Computed values

- ScH2F (space group P4/mmm, No. 123), on the lattice of InH2F: PW91 (remark: without LO-TO splitting) highest zone-center phonon 1604 cm⁻¹
- KLiTa2O6 (space group R3): SevenNet-0+D3(BJ) (machine-learned potential) (remark: without LO-TO splitting) highest zone-center phonon 931 cm⁻¹
- hexagonal diamond Sn (space group P6_3/mmc, No. 194): PET-OMat-S (machine-learned potential) (remark: without LO-TO splitting) highest zone-center phonon 180 cm⁻¹; vs lab value: Sn (β-Sn, I41/amd): highest zone-centre phonon = 126.6 cm⁻¹ (Γ5 mode, zero-pressure value of fit to pressure data, Raman spectroscopy)
- MoSiC2 (space group P63mc): PBEsol (remark: without LO-TO splitting) highest zone-center phonon 777 cm⁻¹